First-principles data

[r2SCAN] tetragonal ordered In₀.₅Al₀.₅P (No. 115), Ta interstitial (Taᵢ) (remark: the spin is unsure; a lower state may be missing): m_loc(Ta), q = +2, PAW-sphere projection = 1.50 Bohr magnetons, m_loc(Ta), q = +1, PAW-sphere projection = 1.02 Bohr magnetons, m_loc(Ta), q = 0, PAW-sphere projection = 0.55 Bohr magnetons